DFT results

rev-vdW-DF2 predicts that AlH2(CH2CHCH2)* on Al-terminated Ni2Al3(10-11) has a shortest bond from adsorbate Al to surface Al of 2.64 Å, a shortest bond from adsorbate Al to surface Ni of 2.69 Å, a shortest bond from adsorbate C to surface Al of 2.06 Å, a shortest bond from adsorbate H to surface Al of 1.73 Å, a longest C-C bond length within the adsorbate of 1.55 Å and a Al-C bond length within the adsorbate of 1.98 Å.